When Si substituting for Cu at the coincidence interface of Al-terminated θ-CuAl2(001) with two sheets of graphene (most stable site, one solute atom per 1.08 nm², matched at 3:20 surface cells, rotated by 15°, graphene strained by 3.5% and -0.4%) is calculated with r²SCAN+rVV10 (remark: an idealized interface, with no sites tried inside the graphene), the distance from the Si solute to the nearest Cu atom is 2.45 Å, the distance from the Si solute to the nearest Al atom is 2.57 Å and the Voronoi volume of the Si solute is 15.7 Å³.

When Si at the coincidence interface of Cu(111) with Ta-terminated trigonal Ta2N(0001) (most stable site, one solute atom per 0.72 nm², matched at 13:9 surface cells, rotated by 13.9°, Ta2N strained by -1.2% and -1.2%) is calculated with r²SCAN (remark: an idealized interface, with no sites tried inside the Ta2N), the distance from the Si solute to the nearest Cu atom is 2.31 Å, the distance from the Si solute to the nearest Ta atom is 2.50 Å, the net atomic charge of the Si solute (Bader) is 0.07 e and the Voronoi volume of the Si solute is 10.9 Å³.

We ran r²SCAN on Si substituting for Al at the coincidence interface of Al-terminated θ-CuAl2(001) with O-terminated α-quartz SiO2(0001) (lowest-energy site, one solute atom per 1.08 nm², 3:5 surface unit cell match, twist angle 15°, SiO$_2$ strain 3.5% and -0.4%) (remark: an idealized interface, with no sites tried inside the SiO2; the partner has distorted) and found that its distance from the Si solute to the nearest Cu atom is 2.43 Å, its distance from the Si solute to the nearest Al atom is 2.49 Å, its net atomic charge of the Si solute (Bader) is -1.53 e and its Voronoi volume of the Si solute is 18.8 Å³.

When silicon at the coincidence-lattice interface of copper (111) with the titanium-terminated (111) face of TiN (lowest-energy site, one solute atom per 0.66 nm², 4:3 surface unit cell match, twist angle 30°, TiN strain -2.4% and -2.4%) is calculated with r²SCAN (remark: an idealized interface, with no sites tried inside the TiN), the distance from the Si solute to the nearest Cu atom is 2.36 Å, the distance from the Si solute to the nearest Ti atom is 2.73 Å, the net atomic charge of the Si solute (Bader) is -0.39 e, the Hirshfeld magnetic moment of the Si solute is 0.00 Bohr magnetons and the Voronoi volume of the Si solute is 12.0 Å³.